Computed values

PtAsF (No. 156) by DFT (LDA) → hole mass (harmonic mean over directions) 0.352 m_e
Na2Li2Se3S (No. 156) by DFT (PBE) → hole mass (harmonic mean over directions) 1.306 m_e
In2SeS (R3m) by PBE+D3 → hole mass (harmonic mean over directions) 0.212 m_e
ZrSnS4 (No. 10), nanosheet, 1 layer by PBE+D3(BJ) → hole mass (harmonic mean over directions) 0.332 m_e
SrCaPCl (No. 123) by DFT (PBE) (remark: doubtful: the gap is so narrow that the bands may be inverted) → hole mass (harmonic mean over directions) 0.168 m_e
SnSi5 (No. 44) by DFT (LDA) (remark: doubtful: the gap is so narrow that the bands may be inverted) → hole mass (harmonic mean over directions) 0.186 m_e
Zn3SSeTe (No. 156) by DFT (PBEsol) → hole mass (harmonic mean over directions) 0.216 m_e, shear modulus (Hill average) 28.18 GPa, Young's modulus (Hill average) 73.52 GPa, elastic constant C11 106.1 GPa, elastic constant C12 42.17 GPa
SnSSe (No. 12), nanosheet, 1 layer by GLLB-SC → hole mass (harmonic mean over directions) 0.531 m_e
CdZn4O5 (Cm) by DFT (PBE) → hole mass (harmonic mean over directions) 0.231 m_e
InGaSSe (No. 160) by PBE+D3(BJ) → hole mass (harmonic mean over directions) 0.246 m_e
Zr2GeSi3O12 (No. 3) by DFT (PBEsol) → hole mass (harmonic mean over directions) 2.577 m_e, shear modulus (Hill average) 25.79 GPa, Young's modulus (Hill average) 64.59 GPa, highest zone-centre vibration of the computed cell 1093 cm⁻¹, Poisson's ratio (Hill average) 0.252, longitudinal speed of sound in a polycrystal 4.887 km/s
Al12P9SbAs2 (No. 8) by DFT (r2SCAN) → hole mass (harmonic mean over directions) 0.349 m_e, energy of mixing from Al4P3As and Al4P3Sb in the R3m structure -0.755 meV/atom
BaSrSnTiO6 (No. 216) by RPBE (remark: doubtful) → hole mass (harmonic mean over directions) 1.168 m_e
CsRb3H4 (No. 221) by DFT (PBEsol) → hole mass (harmonic mean over directions) 0.722 m_e, shear modulus (Hill average) 8.50 GPa, Young's modulus (Hill average) 20.56 GPa, highest zone-centre vibration of the computed cell 594.8 cm⁻¹, energy of mixing from RbH and CsH in the Fm-3m structure 9.252 meV/atom
KNaTaNbO6 (No. 47) by revPBE (remark: doubtful) → hole mass (harmonic mean over directions) 1.602 m_e
ScInSiGeO7 (No. 1) by DFT (PBE) → hole mass (harmonic mean over directions) 2.165 m_e, energy of mixing from ScInSi2O7 and ScInGe2O7 in the C2 structure 5.505 meV/atom